Computed values

At the PBEsol level, Cu3AsS4 (P-43m, No. 215) (under biaxial strain of +2% in the (111) plane) (remark: without LO-TO splitting) shows a top optical phonon of 320 cm⁻¹.